DFT results

At the transition-state theory on optB88-vdW//r²SCAN+rVV10 (no better than guessing on published processes) level, the initial uptake of methoxo(methyl)bis(methylcyclopentadienyl)hafnium with no inhibitor on bare TiSi2(001) (C54 phase) vs OH-terminated amorphous SiO2 (4.1 groups/nm²) (precursor at 10 Pa) (remark: r2SCAN+rVV10 missed its lab check on sticking probabilities; first steps on ideal surfaces, not a film's selectivity; one patch of a glass that a learned potential made; the reference surface relaxed to a lower form; the slab has a lower form; this approach missed its lab check on selectivity; uptake on TiSi2(001) may be too high) shows a decades of uptake selectivity, TiSi2(001) over SiO2, at 150 °C of 0.0, a decades of uptake selectivity, TiSi2(001) over SiO2, at 250 °C of 0.0 and a decades of uptake selectivity, TiSi2(001) over SiO2, at 350 °C of 0.1.